First-principles data

PBEsol on HSE06 geometries predicts that a Fe-for-Ga substitution paired with a Li-for-Ga substitution in gallium mononitride (spin-5/2 center with charge 0 and roughly C1 symmetry) (remark: the ground state is unsure; may be spin-contaminated; not a gapped ground state in this method) has a total net spin on iron atoms of 3.21 electrons, a total net spin on gallium atoms of 0.17 electrons, a total net spin on lithium atoms of 0.02 electrons and a total net spin on nitrogen atoms of 1.59 electrons.
HSE06 on r2SCAN geometries predicts that an O atom (bonded to 4 Zn; 2.86 Å from the defect) at interstitial H (charge -1; as H on metal; nearest metals Zn at 1.6 Å, In at 2.0 Å, Zn at 2.4 Å, Zn at 2.7 Å and Zn at 3.1 Å) in amorphous In-Zn oxide (In:Zn = 1:1) (remark: such values missed their lab check; a learned potential made the glass; usually not the lowest form at this charge; includes a lasting rearrangement of the glass) has a ¹⁷O quadrupole coupling constant (C_Q) of 2.36 MHz.
PBE0-D3(BJ)//ωB97X-D3(BJ) gives gaseous Cr(CO)6 (name: hexacarbonylchromium) an adiabatic electron affinity Eea of 0.58 eV.
CCSD(T)//ωB97X-D3(BJ) gives the gas-phase dissociative ionization e⁻ + GeEt2Cl2 → GeEt2Cl + Cl⁺ + 2 e⁻ (remark: not checked against measurements) a thermodynamic energy threshold E_thr at 0 K of 17.23 eV.
DD-PBE0 on HSE06 geometries gives a Ga vacancy defect paired with H in an interstitial position in gallium monophosphide (charge -1, spin 1/2, about Cs symmetry, nucleus: P with 3 Ga at 2.35 to 2.36 Å, with the most spin) (remark: the isotropic part lacks core polarization) an A_iso(³¹P) of 323 MHz and a ³¹P anisotropic hyperfine coupling constant b (A∥ = a + 2b) of 183 MHz.
r2SCAN+rVV10//rev-vdW-DF2 gives AlH₂(N(CH₃)₂) on the Al/Ru termination of RuAl(110) (remark: the same calculation in rev-vdW-DF2 missed its lab check on binding energies; the slab's lower magnetic state isn't used) a Gibbs adsorption energy within the harmonic approximation at 200 °C and 10 Pa of -3.09 eV, a Gibbs adsorption energy within the harmonic approximation at 300 °C and 10 Pa of -2.84 eV and a Gibbs adsorption energy within the harmonic approximation at 400 °C and 10 Pa of -2.60 eV.
LAK on r2SCAN geometries predicts that Si₃Ge (space group P-4m2) in which Mn replaces 2.08% of the Si atoms (7.5×10²⁰ cm⁻³) (ordered alloy, neutral dopant supercell, mm2 site bonded to 2 Si and 2 Ge, cell not relaxed after doping (undoped r2SCAN lattice), no spin-orbit) (remark: not checked against measurements; another form is close in energy, and other methods may prefer it; its carriers are neither clearly free nor bound; the valence band edge is ill-defined) has a doping-induced valence-band-edge shift ΔEv for the lowest split component (majority spin) of -0.542 eV, a spectral weight, lowest split VBM level (majority spin) of 18 %, a doping-induced shift of the second-lowest level of the split valence band edge (majority spin) of -0.362 eV, a spectral weight of the second-lowest-energy component of the split valence band maximum in the majority-spin channel of 28 %, a change in energy on doping of the third-lowest level split from the valence band edge, majority spin of 0.440 eV and a majority-spin spectral weight of the third-lowest split valence-band-edge level of 31 %.
one-shot HSE06 on r2SCAN+rVV10 orbitals and geometries predicts that an unsupported 6-cation-layer (111) slab cleaved from ferroelectric o-Hf₀.₅Zr₀.₅O₂ (Pca21) (polar axis c, Hf and Zr in alternate planes, with 1 × (OH⁻ added on the positive face and H⁺ added on the negative face), doped with 1 Sr for Hf and 1 O vacancy per 45 Å² cell, dopants in the outermost cation layer at the polarization's negative face) (remark: the same calculation in r2SCAN+rVV10 missed its lab check; includes a lasting rearrangement of the host; the doped film is only metastable with the dopants in the middle; includes a rearrangement of a face with the dopants in the middle) has a ΔE_seg from the slab center, negative if favorable of -2.402 eV per Sr.
rev-vdW-DF2 gives the band of the C-H stretch of CH3 bonded to N (the lower in wavenumber of 2 such; 3 modes per cell) at the reacting site after the step Hf(NMe2)4 → Hf(NMe2)3* + NMe2* on clean Ir(111) (1.0 nm² surface cell) (remark: such values missed their lab check in r2SCAN+rVV10; the product may have lower forms) an intensity-weighted centroid of the harmonic frequencies of 2802 cm^-1.
r2SCAN+rVV10 predicts that the reaction O-H* + Ni(iPr-amd)2 → O-Ni(iPr-amd)* + HiPr-amd (first ligand exchange; iPr-amd = N,N'-diisopropylacetamidinato) on hydroxylated (1̄11) surface of monoclinic HfO₂, bearing 2.3 terminal and 2.3 bridging OH groups per square nanometre (1.31 nm² supercell) (remark: not checked against measurements) has a reaction energy from separated reactants to separated products of -1.25 eV, a reaction energy ΔE, separated reactants → separated products, at the most favorable site found of -1.40 eV, an energy of the adsorbed products relative to the separated reactants, before desorption of -1.91 eV and an energy required to desorb the gaseous product of 0.65 eV.
r²SCAN gives Mn in an interstitial position in rhombohedral aluminium trifluoride (remark: the guest may have taken a host atom's site) a nearest-neighbor Mn-F distance (charge state +4) of 1.77 angstrom, a nearest-neighbor Mn-F distance (charge state +3) of 1.81 angstrom and a nearest-neighbor Mn-F distance (charge state -1) of 1.97 angstrom.
G0W0@ωB97X-D3(BJ)//ωB97X-D3(BJ) predicts that gaseous Ru(EtCp)Me (name: (ethylcyclopentadienyl)(methyl)ruthenium) (remark: not checked against measurements) has a binding energy of occupied level 1 counted down from the HOMO, degenerate levels counted once of 7.1 eV, a binding energy of occupied level 2 counted down from the HOMO, degenerate levels counted once of 7.5 eV, a binding energy of occupied level 3 counted down from the HOMO, degenerate levels counted once of 8.7 eV, a binding energy of occupied level 4 counted down from the HOMO, degenerate levels counted once of 9.9 eV, a binding energy of occupied level 5 counted down from the HOMO, degenerate levels counted once of 10.1 eV and a binding energy of occupied level 6 counted down from the HOMO, degenerate levels counted once of 12.3 eV.
B3LYP-D4/C-PCM with no outer waters predicts that the water-solvated [Sc(C₃H₂O₄)(OH)(H₂O)₄] complex (pentagonal bipyramidal, singlet, ligand bound by 2 carboxyl O; ligand, in any protonation state: malonate) has a maximum harmonic vibrational wavenumber of 3837 cm^-1.
RPBE at r2SCAN's lattice predicts that H in an interstitial position paired with a native O interstitial in cubic yttrium sesquioxide (charge -1, C1 symmetry, local vibrational mode: the 2nd highest of 5, a bend or wag of H across its bond to O) has a harmonic wavenumber ν̃ of 1656 cm^-1.
r²SCAN predicts that an In atom (bonded to 5 O and 1 H; to 6 O without the defect; 1.97 Å from the defect) at an O vacancy with one H 3.6 Å away (charge -1; as H on metal; the missing O was bonded to 3 In; the metals nearest to the vacant site are Ga at 1.7 Å, In at 1.7 Å, In at 2.3 Å, In at 3.1 Å and In at 3.1 Å) in a-In–Ga–Zn–O with cation ratio In:Ga:Zn = 3:1:1 (remark: not checked against measurements; a learned potential made the glass; it may ionize in a larger cell; metals trap two of the electrons, and in HSE06 such forms are almost never as stable as charge +1; without the cell's charged background, about 0.2 eV higher per unit of positive charge; with the core hole its sign may differ) has an In 1s binding energy shift in the initial-state approximation, relative to the In mean in the pristine film of 0.14 eV and an initial-state In 1s core-level shift (CLS) from the same atom's binding energy in the pristine structure of 0.43 eV.
RPBE on r2SCAN geometries gives vacancy-mediated migration of Ge in cubic rhodium aluminide (space group #221) (replacing aluminum, with an aluminum-site vacancy as its partner) (remark: the same calculation in r2SCAN missed its lab check; an upper bound) a Q at fixed vacancy concentration of 1.68 eV.